DFT results

NiCoSi (space group P4/nmm) by MACE-MPA-0 (machine-learned potential) => bulk modulus 183 GPa
TaWNb₂S₈ (space group P3m1) by r2SCAN+D3(BJ) => bulk modulus 57 GPa
MnRh₃Al₂ (space group P4/mmm) by MACE-MPA-0 (machine-learned potential) (remark: not the ground state) => bulk modulus 194 GPa
Cu₂SnSTe₂ (space group P3m1) by PBEsol => bulk modulus 77 GPa
Cu₄CdSi₂S₇ (space group C2) by MACE-MPA-0 (machine-learned potential) => bulk modulus 73 GPa
Hf4ZrS8Te2 (space group P3m1) by r2SCAN+rVV10 => bulk modulus 34 GPa
La₂Se₂HF (space group P-6m2) by LDA => bulk modulus 90 GPa
Co₂PtFe₈ (space group C2/m) by EAM (force field) => bulk modulus 202 GPa